Calculated properties

crystal  space group  method  average DOS within approximately ±0.4 eV of the Fermi level [states/eV per atom]
Ba4Hg3Ga  Pmm2, no. 25  hybrid DFT (HSE06)  0.773